First-principles data

Calculations on Zn on Ti's site in Ti5Si3 in P63/mcm (the lowest of the inequivalent sites) with r²SCAN (remark: not checked against measurements) yield a solution energy of Zn relative to bulk Zn and bulk Ti of 1.83 eV.
Calculations on In on Ga's site in InGaZnO4 in P2/m (with its cations ordered, in its lowest form at each charge) with DD-r2SCAN (remark: not checked against measurements) yield a defect relaxation volume for q = 0 of 8.7 Å^3, a rate of change of formation energy with (001) in-plane biaxial tensile strain at charge 0 of -69 meV/% and a strain coefficient of the formation energy for uniaxial stress along [100], tension positive, charge state q = 0 of -12 meV/%.
Calculations on the reaction O-H* + Mo(MeCp)(CO)2(NO) → O-Mo(CO)2(NO)* + MeCpH (Mo(MeCp)(CO)2(NO) = dicarbonyl(methylcyclopentadienyl)(nitrosyl)molybdenum) at a full inhibitor layer of acetylacetone (enol) (bound by Hacac + OH* → C5H7O2* + H2O; 3.6 per nm²), less one molecule per cell, on amorphous Al2O3 with 7.2 OH per nm² (1.11 nm² cell, gas at 10 Pa) with transition-state theory on rev-vdW-DF2//r2SCAN+rVV10 (remark: not checked against measurements; one patch of a glass that a learned potential made; the slab has a lower form; with estimated vibrations) yield an activation energy of the reaction from the adsorbed state, from the local Arrhenius slope at 250 °C of 1.92 eV, a lg(k/s⁻¹) for the reaction starting from the adsorbed state, 250 °C of -6.7, a log10 of the rate constant of the reverse reaction in s⁻¹ at 250 °C of 7.8 and a log10 of the reactive sticking probability at 250 °C of -20.1.
Calculations on H⁻ formation from gaseous CH2SiH3 by electron-induced ion-pair dissociation, leaving a rearranged SiH3CH⁺ fragment (parent molecule: silylmethyl radical) with B2GP-PLYP-D3(BJ)//ωB97X-D3(BJ) (remark: not checked against measurements) yield a minimum energy thermochemically required for the reaction at 0 K of 10.44 eV.